First-principles data

C7H6O4S3 (P21/c) / r2SCAN+rVV10 / electrons per atom (filled shells, C 2p) 2.4 / band centre from the valence band top (filled shells, C 2p) -5.93 eV / electrons per atom (filled shells, H 1s) 0.7 / band centre from the valence band top (filled shells, H 1s) -5.70 eV / electrons per atom (filled shells, O 2p) 4.3 / band centre from the valence band top (filled shells, O 2p) -4.58 eV